Calculated properties

Calculations on Hf2Sn3S6Se4 (P3m1) (at 1 GPa) with HSE06+D3 yield a relative volume change of -4.148 %.

With rVV10, we obtain for C22H18O2 (P-1) (at 1 GPa) a relative volume change of -6.064 %.

With HSE06, we obtain for chalcopyrite silver indium telluride (at 3 GPa) a relative volume change of -6.264 %.

Calculations on Ti3O (R32) (at 6 GPa) with r²SCAN yield a relative volume change of -3.345 %.